Simulation summary

r2SCAN meta-GGA predicts that Cu2SnGeAs4 (#82) has a Cu 3d contribution to N(EF) in states per eV per Cu atom of 0.40, a Sn 5s contribution to N(EF) in states per eV per Sn atom of 0.019, a Sn 5p contribution to N(EF) in states per eV per Sn atom of 0.22, a Ge 4s contribution to N(EF) in states per eV per Ge atom of 0.026, a Ge 4p contribution to N(EF) in states per eV per Ge atom of 0.11 and an As 4s contribution to N(EF) in states per eV per As atom of 0.027.

r2SCAN meta-GGA gives titanium monoselenide (#62) a Ti 3d contribution to N(EF) in states per eV per Ti atom of 0.45 and a Se 4p contribution to N(EF) in states per eV per Se atom of 0.043.